A neutral vacancy on the Cu sublattice (next to 4 Al, 4 Cu and 4 Nb) in intermetallic TaNbCu3Al3 (P4mm) (32-site supercell, all Δμ = 0 relative to the elemental phases) was studied in r2SCAN meta-GGA, where its formation energy equals 1.44 eV.
Within r²SCAN+SOC, neutral Ge on the Ti site in Ge2 Hf3 Si1 Ti3 (P31m) (27-site supercell, all Δμ = 0 relative to the elemental phases) (remark: doubtful: it includes the strain energy of another functional's geometry) is found to have a formation energy of 1.48 eV.
Within optPBE-vdW, a neutral Rb interstitial in Rb2CaZn2S4 (C2/m) (36-atom cell, from the pure elements) (remark: doubtful: it includes the strain energy of another functional's geometry) is found to have a formation energy of 2.39 eV.
Within BLYP, a neutral vacancy on the Hf sublattice in Hf1 O7 Sc2 Si1 (Cm) (44-site supercell, all Δμ = 0 relative to the elemental phases) (remark: doubtful: it includes the strain energy of another functional's geometry) is found to have a formation energy of 16.41 eV.
Within r2SCAN meta-GGA, a neutral native Au interstitial in intermetallic La2Au6Al (P-3m1) (27-site supercell, all Δμ = 0 relative to the elemental phases) is found to have a formation energy of 0.86 eV.
Within PET-OMat-S (machine-learned potential), a neutral vacancy on the Mn sublattice in barium manganese sulfide Ba2MnS3 (Pnma) (48-site supercell, all Δμ = 0 relative to the elemental phases) (remark: not the ground state) is found to have a formation energy of 1.72 eV.
A neutral Si vacancy in HfGeSi2O8 (Immm) (48-atom cell, from the pure elements) was studied in AM05 (remark: doubtful: it includes the strain energy of another functional's geometry), where its formation energy equals 13.13 eV.
Within BEEF-vdW, a neutral Ag-on-Ni antisite (site 3 of 4) in Ni4AuAgIn6 (P2/m) (36-atom cell, from the pure elements) (remark: doubtful: it includes the strain energy of another functional's geometry) is found to have a formation energy of 1.06 eV.
A neutral vacancy on the Zn sublattice (site 3 of 3) in intermetallic CaZn11 (I4_1/amd) (Ca-rich limit, 24-atom supercell) was studied in AM05 (remark: doubtful: it includes the strain energy of another functional's geometry), where its formation energy equals 0.74 eV.
A neutral vacancy on the Ga sublattice in vanadium gallium nitride V3GaN (Cmcm) (30-site supercell, all Δμ = 0 relative to the elemental phases) was studied in DFT (PBEsol), where its formation energy equals 2.78 eV.
Neutral Pt on the Co site in intermetallic FeCo2PtNi4 (P4mm) (32-site supercell, all Δμ = 0 relative to the elemental phases) was studied in DFT (PBEsol), where its formation energy equals -0.06 eV.
A neutral vacancy on the Cu sublattice (next to 3 Al and 6 Ce) in intermetallic CeCuAl (P-62m) (27-site supercell, all Δμ = 0 relative to the elemental phases) was studied in MACE-MPA-0 (machine-learned potential), where its formation energy equals 0.80 eV.
Within DFT (PBEsol), a neutral vacancy on the Ge sublattice (next to 6 Co and 3 Mn) in manganese cobalt germanide MnCoGe (P31m) (27-site supercell, all Δμ = 0 relative to the elemental phases) is found to have a formation energy of 2.28 eV.
A neutral Ir vacancy (site 2 of 3) in Sr2Ir4InGe3 (P-4m2) (30-atom cell, from the pure elements) was studied in DFT (PBEsol), where its formation energy equals 1.40 eV.
A neutral O interstitial in LaCuO3 (Imma) (40-atom cell, from the pure elements) was studied in r2SCAN meta-GGA, where its formation energy equals 4.55 eV.
Neutral Nb on the Ta site (site 2 of 3) in intermetallic Ta5Nb7 (Cmmm) (Nb-rich limit, 24-atom supercell) was studied in DFT (PBEsol), where its formation energy equals -0.01 eV.
A neutral vacancy on the Ti sublattice in intermetallic TiFe2Al (P4/mmm) (32-site supercell, all Δμ = 0 relative to the elemental phases) was studied in r2SCAN meta-GGA (remark: doubtful), where its formation energy equals 2.71 eV.
A neutral vacancy on the Si sublattice (site 1 of 3) in lanthanum rhodium nickel silicide La2RhNi3Si4 (P-4m2) (30-site supercell, all Δμ = 0 relative to the elemental phases) was studied in r²SCAN+rVV10, where its formation energy equals 2.41 eV.
Neutral Cu on the Mo site (next to 12 Al) in intermetallic WMo3Cu2Al10 (Cmmm) (32-site supercell, all Δμ = 0 relative to the elemental phases) was studied in r2SCAN meta-GGA, where its formation energy equals 1.73 eV.
Neutral Se on the In site in a sheet of indium selenide InSe2 (In-rich limit, 24-atom supercell) was studied in DFT-LDA (remark: doubtful: it includes the strain energy of another functional's geometry), where its formation energy equals 2.64 eV.
Within DFT (PBEsol), a neutral vacancy on the Si sublattice in lanthanum zinc aluminum silicide La2Zn4Al3Si (P-4m2) (40-site supercell, all Δμ = 0 relative to the elemental phases) is found to have a formation energy of 1.31 eV.
A neutral vacancy on the Zr sublattice (site 2 of 3) in zirconium chromium nitride Zr6CrN7 (R-3m) (42-site supercell, all Δμ = 0 relative to the elemental phases) was studied in HSE06 hybrid DFT (remark: doubtful: it includes the strain energy of another functional's geometry), where its formation energy equals 3.07 eV.
Within DFT (PBEsol), a neutral As-on-Hg antisite in HgSnAs2 (I-42d) (32-atom cell, from the pure elements) is found to have a formation energy of 1.25 eV.
Neutral Sn on the Cu site in intermetallic CoCuSn2 (P-6m2) (32-site supercell, all Δμ = 0 relative to the elemental phases) was studied in AM05 (remark: doubtful: it includes the strain energy of another functional's geometry), where its formation energy equals 0.66 eV.